Calculated properties

| compound | system | theory | remark | net W growth per cycle (100 °C) [atoms/nm²] | net W growth per cycle (200 °C) [atoms/nm²] | net W growth per cycle (400 °C) [atoms/nm²] |
|---|---|---|---|---|---|---|
| thermal ALD of W on W(110) from WO2Cl2, then O2 | doses: 10 Pa for 2 s then 100 Pa for 10 s, with 5 s purges | a mean-field microkinetic model on RPBE//rev-vdW-DF2 (worse than guessing on published processes) | this model missed its lab check; saturation is unsure, as dense layers rebuild the surface; no growth of W, with solid WO3 favoured; that may be false, as this functional puts deposition too far uphill | 0.00 | 0.00 | 0.00 |